transition-state theory on optB88-vdW//r2SCAN+rVV10 gives HfCl4 adsorbed on a full inhibitor layer of butylphosphonic acid (bound by BuPO3H2 + OH* → PC4H10O3* + H2O; 0.7 per nm²) on methyl-terminated amorphous SiO2 with residual OH (2.8 Si-CH3 and 1.4 OH per nm²), a model of SiOCH (1.45 nm² cell, gas at 10 Pa) (remark: not checked against measurements; one patch of a glass that a learned potential made; the slab may have a lower form; with estimated vibrations) a log10 θeq of the intact molecule at 250 °C, neglecting reactions of 0.0. transition-state theory on rev-vdW-DF2//r2SCAN+rVV10 predicts that (cyclopentadienyl)tris(dimethylamido)hafnium adsorbed on a full inhibitor layer of N,N-dimethylaniline (bound by PhNMe2 → C8H10N* + ½ H2; 2.0 per nm²) on clean (110) surface of tungsten (1.48 nm² cell, gas at 10 Pa) (remark: not checked against measurements; with estimated vibrations) has a log10 θeq of the intact molecule at 250 °C, neglecting reactions of -8.3. transition-state theory on ωB97M-V//r2SCAN+rVV10 gives methylsilane adsorbed on a-Al2O3 (7.2 OH/nm²) (1.11 nm² cell, gas at 10 Pa) (remark: not checked against measurements; includes a surface proton's move; one patch of a glass that a learned potential made; the slab has a lower form) a log10 θeq of the intact molecule at 250 °C, neglecting reactions of -6.5. transition-state theory on r2SCAN+rVV10 gives bis(ethylcyclopentadienyl)ruthenium adsorbed on a full inhibitor layer of acetylacetone (enol) (bound by Hacac → C5H7O2* + ½ H2; 2.5 per nm²), less one molecule per cell, on bare Ru(0001) (1.57 nm² cell, gas at 10 Pa) (remark: not checked against measurements; with estimated vibrations) a log10 θeq of the intact molecule at 250 °C, neglecting reactions of -4.4.